DFT results

Task: estimate the r2SCAN result for one O atom captured by the C monovacancy in tungsten carbide [P-6m2] (O coordinated by 6 W and 8 C).
Answer: shortest O-W distance 2.24 Å, shortest O-C distance 2.82 Å and distance of O from the nearest ideal C site (a vacated one) 0.00 Å